[MACE-MPA-0+D3(BJ) (machine-learned potential)] TiSi2C3 (I-4m2), -0.75% uniaxial strain along [001]: strain energy per atom = 0.245 meV atom⁻¹, σ (uniaxial, tension positive) = -0.956 GPa
[vdW-DF3-opt1] tetragonal ZnSnP2 (P-4m2), -1% equibiaxial strain in (001): strain energy per atom = 1.606 meV atom⁻¹, average in-plane stress (σxx + σyy)/2 (tensile > 0) = -1.143 GPa
[HISS+SOC] trigonal Ga3AlN3As (P3m1), strained +3.6% in shear between [1-100] and [11-20] (remark: doubtful): strain energy per atom = 4.765 meV atom⁻¹
[DFT (PBEsol)] wurtzite GaP, +1.2% equibiaxial strain in (10-10): strain energy per atom = 2.909 meV atom⁻¹, average in-plane stress (σxx + σyy)/2 (tensile > 0) = 2.154 GPa
[WC] trigonal Pb4Cd2Se5Te (P-3m1), +0.75% equibiaxial strain in (0001): strain energy per atom = 0.740 meV atom⁻¹, average in-plane stress (σxx + σyy)/2 (tensile > 0) = 0.590 GPa
[rMS-RPBEl] tetragonal YRu2GeSi (I4mm), ε_biax = +3% in the (001) plane, all other strains zero: strain energy per atom = 33.76 meV atom⁻¹, average in-plane stress (σxx + σyy)/2 (tensile > 0) = 9.822 GPa
[DFT (r2SCAN)] stannite Cu2ZnGeSe4 (I-42m), +5.4% shear strain between [001] and [100]: strain energy per atom = 8.290 meV atom⁻¹, shear stress = 2.261 GPa
[DFT (r2SCAN)] monoclinic Ge2STe (Cm), -1% equibiaxial strain in (001) (remark: doubtful: it relaxed to a cell whose proportions differ from the given one's by over 8%): strain energy per atom = 0.800 meV atom⁻¹, average in-plane stress (σxx + σyy)/2 (tensile > 0) = -0.533 GPa
[Stillinger-Weber (force field)] Zn2TeSe (Cm), +1.6% biaxial strain in the (001) plane: strain energy per atom = 1.681 meV atom⁻¹, average in-plane stress (σxx + σyy)/2 (tensile > 0) = 0.521 GPa
[PET-OMAD-S (machine-learned potential)] rhombohedral MgCd4Se5 (R3m), -1.2% equibiaxial strain in (0001): strain energy per atom = 1.942 meV atom⁻¹, average in-plane stress (σxx + σyy)/2 (tensile > 0) = -0.962 GPa
[DFT (LDA)] triclinic In2GaAlSb3As (P1), +1% equibiaxial strain in (001): strain energy per atom = 1.426 meV atom⁻¹, average in-plane stress (σxx + σyy)/2 (tensile > 0) = 0.768 GPa
[DFT (r2SCAN)] monoclinic CsKWO2F4 (Cm), +3% equibiaxial strain in (001): strain energy per atom = 3.885 meV atom⁻¹, average in-plane stress (σxx + σyy)/2 (tensile > 0) = 1.095 GPa
[r2SCAN-L] rhombohedral Zn2SSe (R3m), +2% equibiaxial strain in (0001): strain energy per atom = 6.688 meV atom⁻¹, average in-plane stress (σxx + σyy)/2 (tensile > 0) = 2.550 GPa
[rVV10] HfSn4S6Se4 (P3m1), -0.75% biaxial strain in the (0001) plane: strain energy per atom = 1.104 meV atom⁻¹, average in-plane stress (σxx + σyy)/2 (tensile > 0) = -0.970 GPa
[DFT (PBEsol)] Cd3ZnSe3Te (Cm), -0.75% uniaxial strain along [100]: strain energy per atom = 0.237 meV atom⁻¹, σ (uniaxial, tension positive) = -0.360 GPa
[DFT (r2SCAN)] tetragonal Zn2GeTe4 (I-42m), -1.5% axial strain in the [100] direction: strain energy per atom = 0.736 meV atom⁻¹, σ (uniaxial, tension positive) = -0.503 GPa
[LAK] KTaO3 (Pm-3m), +2.4% uniaxial strain along [001], other dimensions held: strain energy per atom = 8.833 meV atom⁻¹, σ (uniaxial, tension positive) = 9.441 GPa
[rVV10] monoclinic SO3 (P2_1/c), strained +1.5% in shear between [001] and [010]: strain energy per atom = 0.071 meV atom⁻¹, shear stress = 0.112 GPa
[hybrid DFT (HSE06)] orthorhombic PbSi3CGe3 (Pmm2), +1.2% equibiaxial strain in (100): strain energy per atom = 3.632 meV atom⁻¹, average in-plane stress (σxx + σyy)/2 (tensile > 0) = 2.345 GPa
[PET-OMat-S (machine-learned potential)] L12 Pt3Sn (Pm-3m), -1% biaxial strain in the (001) plane: strain energy per atom = 2.390 meV atom⁻¹, average in-plane stress (σxx + σyy)/2 (tensile > 0) = -2.338 GPa
[r2SCAN-L] tetragonal Hf4IrAu (P4/mmm), +3% axial strain in the [001] direction (remark: doubtful): strain energy per atom = 5.459 meV atom⁻¹
[DFT (r2SCAN)] orthorhombic CoPS (Pmn2_1), +2% [100] uniaxial strain, lateral dimensions fixed: strain energy per atom = 4.841 meV atom⁻¹, σ (uniaxial, tension positive) = 5.667 GPa
[rVV10] triclinic SeS (P1), +3% equibiaxial strain in (010) (remark: doubtful: it relaxed to a cell whose proportions differ from the given one's by over 8%): strain energy per atom = 7.658 meV atom⁻¹, average in-plane stress (σxx + σyy)/2 (tensile > 0) = 1.625 GPa
[SOGGA] tetragonal In5As4Sb (I-4m2), +0.8% axial strain in the [001] direction: strain energy per atom = 0.250 meV atom⁻¹, σ (uniaxial, tension positive) = 0.353 GPa
[r2SCAN+D3(BJ)-ATM] monoclinic Y6C3Se2S (C2/m), +1.5% equibiaxial strain in (001): strain energy per atom = 6.299 meV atom⁻¹, average in-plane stress (σxx + σyy)/2 (tensile > 0) = 3.367 GPa
[CHGNet 0.3.0 (machine-learned potential)] B1 AlN, strained +3.6% in shear between [110] and [001]: strain energy per atom = 6.975 meV atom⁻¹, shear stress = 7.348 GPa
[Tersoff (force field)] GeSi5 (I-4m2), -0.8% uniaxial strain along [001]: strain energy per atom = 0.385 meV atom⁻¹, σ (uniaxial, tension positive) = -0.755 GPa
[WC] monoclinic NaICl2 (C2/c), ε_biax = +2% in the (001) plane, all other strains zero: strain energy per atom = 1.405 meV atom⁻¹, average in-plane stress (σxx + σyy)/2 (tensile > 0) = 0.527 GPa
[r2SCAN+rVV10+SOC] tetragonal CsPb2F5 (I4/mmm), -1.6% axial strain in the [100] direction: strain energy per atom = 1.131 meV atom⁻¹, σ (uniaxial, tension positive) = -1.212 GPa
[OFR2] Zr8AgAuIn2 (C2/m), +3% biaxial strain in the (001) plane (remark: doubtful): strain energy per atom = 11.09 meV atom⁻¹
[DFT (LDA)] orthorhombic Al2BP3 (Imm2), +1.5% equibiaxial strain in (001): strain energy per atom = 4.068 meV atom⁻¹, average in-plane stress (σxx + σyy)/2 (tensile > 0) = 2.565 GPa
[PET-MAD-S 1.6 (machine-learned potential)] PdSnF6 (R-3), +1.5% biaxial strain in the (0001) plane: strain energy per atom = 0.513 meV atom⁻¹, average in-plane stress (σxx + σyy)/2 (tensile > 0) = 0.360 GPa